Computed values

r2SCAN gives the Ti-Ta-In compound Ti₂Ta₂In (I4/mmm) a hyperbolic window width ΔE of 0.00 eV, a C* of 9, a lightness L* of 78, a CIE a* of 4, a b* of 8 and a smallest principal value of ħω_p of 1.90 eV.
r2SCAN predicts that ZrTiC (Imma) has a hyperbolic window width ΔE of 0.00 eV, a C* of 13, a lightness L* of 73, a CIE a* of 3, a b* of 13 and a smallest principal value of ħω_p of 1.73 eV.
r2SCAN predicts that Pt2Bi3Sb (P21) has a hyperbolic window width ΔE of 0.00 eV, a C* of 1, a lightness L* of 83, a CIE a* of 0.00, a b* of -1 and a smallest principal value of ħω_p of 2.78 eV.
r²SCAN+rVV10 predicts that Ge₅As₂Te₈ (P3̄m1) has a hyperbolic window width ΔE of 0.00 eV, a C* of 2, a lightness L* of 91, a CIE a* of -1, a b* of -1 and a flat-surface absorptance averaged over the solar spectrum of 23 %.
r2SCAN gives the Hf-Ga compound Hf₁₁Ga₁₀ (I4/mmm) a hyperbolic window width ΔE of 0.00 eV, a C* of 6, a lightness L* of 78, a CIE a* of -1, a b* of 6 and a smallest principal value of ħω_p of 1.24 eV.
r2SCAN predicts that the niobium gallium carbide Nb₆GaC₄ (Cmcm) has a hyperbolic window width ΔE of 0.00 eV, a C* of 3, a lightness L* of 77, a CIE a* of -1, a b* of 3 and a smallest principal value of ħω_p of 2.63 eV.
r²SCAN+rVV10 predicts that the calcium lanthanum antimonide CaLa₂Sb₂ (I4/mmm) has a hyperbolic window width ΔE of 0.00 eV, a C* of 10, a lightness L* of 65.6, a CIE a* of -4, a b* of -9 and a smallest principal value of ħω_p of 0.69 eV.
r2SCAN predicts that the Ca-Ni-Cu compound CaNi₂Cu₃ (P6/mmm) has a hyperbolic window width ΔE of 0.00 eV, a C* of 8, a lightness L* of 77, a CIE a* of 6, a b* of -6 and a smallest principal value of ħω_p of 4.51 eV.
r2SCAN gives the Ba-In-Al compound BaIn₂Al₂ (I4/mmm) a hyperbolic window width ΔE of 0.08 eV, a C* of 4, a lightness L* of 82.4, a CIE a* of 0.00, a b* of -4 and a smallest principal value of ħω_p of 2.44 eV.
r2SCAN gives the La-Pd-Cu compound LaPd₆Cu₆ (Immm) a hyperbolic window width ΔE of 0.00 eV, a C* of 3, a lightness L* of 79, a CIE a* of 2, a b* of 2 and a smallest principal value of ħω_p of 3.64 eV.
r²SCAN+rVV10 predicts that the Ti-Mo compound Ti₅Mo₃ (Pmm2) has a hyperbolic window width ΔE of 0.00 eV, a C* of 3, a lightness L* of 80, a CIE a* of 0.00, a b* of 3 and a smallest principal value of ħω_p of 3.50 eV.
r2SCAN gives Zr₅Si₃C (P6₃/mcm) a hyperbolic window width ΔE of 0.00 eV, a C* of 2, a lightness L* of 75, a CIE a* of -2, a b* of -1 and a smallest principal value of ħω_p of 2.33 eV.
r2SCAN predicts that the Ca-Mg-Cu compound CaMgCu₁₀ (Pmmm) has a hyperbolic window width ΔE of 0.00 eV, a C* of 7, a lightness L* of 85.4, a CIE a* of 3, a b* of 7 and a smallest principal value of ħω_p of 5.20 eV.
r2SCAN gives the cobalt nickel silicide CoNiSi₄ (P4/mmm) a hyperbolic window width ΔE of 0.00 eV, a C* of 9, a lightness L* of 65.5, a CIE a* of -2, a b* of -8 and a smallest principal value of ħω_p of 5.54 eV.
r2SCAN predicts that the manganese iron silicide Mn₂Fe₃Si (I4₁/amd) has a hyperbolic window width ΔE of 0.00 eV, a C* of 3, a lightness L* of 82.5, a CIE a* of 1, a b* of 3 and a smallest principal value of ħω_p of 1.70 eV.
r2SCAN gives the Fe-Al compound Fe₈Al₃ (R3̄m) a hyperbolic window width ΔE of 0.00 eV, a C* of 6, a lightness L* of 79, a CIE a* of 1, a b* of 6 and a smallest principal value of ħω_p of 5.56 eV.
r2SCAN predicts that Zr4SiC3 (P63/mmc) has a hyperbolic window width ΔE of 0.00 eV, a C* of 3, a lightness L* of 75, a CIE a* of 1, a b* of 3 and a smallest principal value of ħω_p of 4.00 eV.
r2SCAN predicts that antiperovskite AlSc₃C has a hyperbolic window width ΔE of 0.00 eV, a C* of 13, a lightness L* of 74, a CIE a* of -1, a b* of -13 and a flat-surface absorptance averaged over the solar spectrum of 53 %.
r2SCAN gives the Ca-Pt-Zn compound Ca₃Pt₄Zn₇ (C2/m) a hyperbolic window width ΔE of 0.00 eV, a C* of 10, a lightness L* of 85, a CIE a* of 1, a b* of 10 and a smallest principal value of ħω_p of 3.25 eV.
r2SCAN predicts that LaGeBi (Cmcm) has a hyperbolic window width ΔE of 0.28 eV, a C* of 4, a lightness L* of 75, a CIE a* of 4, a b* of -1 and a smallest principal value of ħω_p of 1.70 eV.
r2SCAN predicts that CaF2-type CoSi₂ has a hyperbolic window width ΔE of 0.00 eV, a C* of 13, a lightness L* of 57, a CIE a* of 3, a b* of -13 and a smallest principal value of ħω_p of 6.55 eV.
r2SCAN gives the yttrium carbide Y₄C₅ (Pbam) a hyperbolic window width ΔE of 0.00 eV, a C* of 1, a lightness L* of 62, a CIE a* of 0.00, a b* of 1 and a smallest principal value of ħω_p of 2.60 eV.
r2SCAN gives Mn2Pt5Zn (Pbam) a hyperbolic window width ΔE of 0.00 eV, a C* of 2, a lightness L* of 81, a CIE a* of -1, a b* of -1 and a smallest principal value of ħω_p of 3.75 eV.
r2SCAN predicts that the Mg-Ni-Zn compound Mg₂Ni₃Zn (R3̄m) has a hyperbolic window width ΔE of 0.00 eV, a C* of 17, a lightness L* of 82, a CIE a* of 2, a b* of 17 and a smallest principal value of ħω_p of 3.94 eV.
r2SCAN predicts that the Cu-Au-Al compound Cu₄Au₃Al (Immm) has a hyperbolic window width ΔE of 0.00 eV, a C* of 16, a lightness L* of 84, a CIE a* of 7, a b* of 15 and a smallest principal value of ħω_p of 5.60 eV.
r2SCAN gives LaMgCu2 (P63/mmc) a hyperbolic window width ΔE of 0.00 eV, a C* of 8, a lightness L* of 80, a CIE a* of 6, a b* of 6 and a smallest principal value of ħω_p of 3.10 eV.
r2SCAN gives the Hf-Zr-Bi compound HfZr₂Bi₃ (Cmcm) a hyperbolic window width ΔE of 0.00 eV, a C* of 4, a lightness L* of 76, a CIE a* of -1, a b* of 4 and a smallest principal value of ħω_p of 1.92 eV.
r2SCAN predicts that the Ni-Ta-Al compound Ni₂TaAl (Fm3̄m) has a hyperbolic window width ΔE of 0.00 eV, a C* of 7, a lightness L* of 73, a CIE a* of -6, a b* of 4 and a smallest principal value of ħω_p of 4.21 eV.
r²SCAN+rVV10 predicts that the tantalum selenide Ta₂Se (P4/nmm) has a hyperbolic window width ΔE of 0.00 eV, a C* of 7, a lightness L* of 74, a CIE a* of 4, a b* of 5 and a smallest principal value of ħω_p of 2.18 eV.
r2SCAN gives the copper chromium telluride Cu₃Cr₄Te₈ (Imm2) a hyperbolic window width ΔE of 0.00 eV, a C* of 3, a lightness L* of 69, a CIE a* of -1, a b* of 3 and a smallest principal value of ħω_p of 2.11 eV.
r2SCAN gives the Mg-Cd compound Mg₅Cd₆ (Cmmm) a hyperbolic window width ΔE of 0.00 eV, a C* of 0.0, a lightness L* of 94, a CIE a* of 0.00, a b* of 0.0 and a smallest principal value of ħω_p of 5.60 eV.
r²SCAN+rVV10 gives the calcium nitride Ca₃N (P3̄m1) a hyperbolic window width ΔE of 0.26 eV, a C* of 36, a lightness L* of 69, a CIE a* of -7, a b* of 35 and a smallest principal value of ħω_p of 0.56 eV.